DFT results

Within PET-OMat-S (machine-learned potential), LaYNi4Ga2 (P-6m2, no. 187) is found to have a G_Hill of 36.28 GPa, an E_Hill of 95.56 GPa, an elastic stiffness c11 of 176.5 GPa, an elastic stiffness c12 of 80.11 GPa, an elastic stiffness c13 of 47.65 GPa and an elastic stiffness c33 of 112.3 GPa.